[LDA on r2SCAN+rVV10 geometries] a free-standing (100) film of 6 cation layers cut from β (C2/m) Ga2O3, indexed on a 12.2 × 3.0 × 5.8 Å cell, 2×1 cell, bare, doped with 1 Al for Ga per 35 Å² cell, dopants in the second cation layer (remark: the same calculation in r2SCAN+rVV10 missed its lab check): energy change on moving Al from the slab center to the given site (negative if downhill) = 0.135 eV per Al
[r2SCAN+rVV10] vacuum-separated HfO2 (111) slab containing 6 cation layers and constructed from the monoclinic structure (space group P21/c), clean surfaces, 1 substitutional Al_Hf and 1 H interstitial in a 49 Å² lateral cell, dopants in the second cation layer (remark: this method missed its lab check): energy change on moving Al from the slab center to the given site (negative if downhill) = -0.181 eV per Al
[one-shot HSE06 on r2SCAN+rVV10 orbitals and geometries] a free-standing (110) film of 6 cation layers cut from rutile (P42/mnm) TiO2, 2×1 cell, bare, doped with 1 Al for Ti and 1 interstitial H per 38 Å² cell, dopants in the second cation layer (remark: the same calculation in r2SCAN+rVV10 missed its lab check): energy change on moving Al from the slab center to the given site (negative if downhill) = -0.181 eV per Al